DFT results

Task: estimate the r2SCAN result for orthorhombic YZr<sub>4</sub>N<sub>6</sub>(130) (Cmcm, No. 63).
Answer: E<sub>surf</sub> 1.56 J m⁻²

Q: What does r2SCAN+rVV10 give for orthorhombic Cs<sub>3</sub>AgSn<sub>4</sub>(110) (Pmmn, No. 59)?
A: The E<sub>surf</sub> is 0.26 J m⁻².

Task: estimate the r2SCAN result for hexagonal Hf2 N1 Tl1(10-10) surface (No. 194).
Answer: E<sub>surf</sub> 1.45 J m⁻²

Task: estimate the r2SCAN+rVV10 result for the (103) surface of Hf2Ag (I4/mcm).
Answer: E<sub>surf</sub> 1.84 J m⁻²

Q: What does r2SCAN give for cubic Co<sub>7</sub>SnSi<sub>16</sub>(111) (Fm-3m, No. 225) (spin-unpolarized)?
A: The E<sub>surf</sub> is 1.18 J m⁻².

Task: estimate the r2SCAN+rVV10 result for the (100) surface of HfTi2O (Cmmm).
Answer: E<sub>surf</sub> 2.26 J m⁻²

Task: estimate the r2SCAN result for tetragonal ScMn<sub>4</sub>Al<sub>8</sub>(111) (I4/mmm, No. 139).
Answer: E<sub>surf</sub> 1.62 J m⁻²

Task: estimate the r2SCAN result for the (110) surface of Ta11Al4 (P42/mnm).
Answer: E<sub>surf</sub> 2.50 J m⁻²

Task: estimate the r2SCAN result for cubic HfTiW<sub>4</sub>(311) (F-43m, No. 216).
Answer: E<sub>surf</sub> 3.16 J m⁻²

Q: What does r2SCAN give for tetragonal Mg<sub>7</sub>Au<sub>2</sub>In(001) (I4/mmm, No. 139)?
A: The E<sub>surf</sub> is 0.84 J m⁻².

Q: What does r2SCAN give for rhombohedral CaMgS<sub>2</sub>(10-14) (R-3m, No. 166)?
A: The E<sub>surf</sub> is 0.48 J m⁻².

Q: What does r2SCAN give for monoclinic Fe<sub>5</sub>Ge(110) (C2/m, No. 12)?
A: The E<sub>surf</sub> is 2.24 J m⁻².

Q: What does r2SCAN give for cubic LiInAl<sub>4</sub>S<sub>8</sub>(100) (F-43m, No. 216)?
A: The E<sub>surf</sub> is 0.38 J m⁻².

Task: estimate the r2SCAN+U result for cubic Ni<sub>2</sub>TiO<sub>4</sub>(210) (Fd-3m, No. 227).
Answer: E<sub>surf</sub> 1.73 J m⁻²

Task: estimate the r2SCAN result for the (11-20) surface of Hf6FeGa2 (P-62m).
Answer: E<sub>surf</sub> 1.85 J m⁻²

Q: What does r2SCAN+rVV10 give for tetragonal Sc<sub>6</sub>Pt<sub>5</sub>(001) (I4/mmm, No. 139)?
A: The E<sub>surf</sub> is 1.31 J m⁻².